Calculated properties

At the r²SCAN+rVV10 level, triclinic C$_{6}$H$_{18}$FeHgN$_{4}$S$_{5}$Sb$_{2}$ in P$\bar{1}$, No. 2 shows a shortest N–H bond length of 1.02 Å, a shortest H–C bond length of 1.09 Å, a shortest N–C bond length of 1.47 Å, a shortest N–Fe bond length of 2.08 Å, a shortest Fe–S bond length of 2.35 Å and a shortest Sb–S bond length of 2.41 Å.
At the r²SCAN+rVV10 level, HfP2O6Cl2 in P-3m1 shows a shortest P–O bond length of 1.52 Å, a shortest P–Cl bond length of 2.00 Å and a shortest Hf–O bond length of 2.06 Å.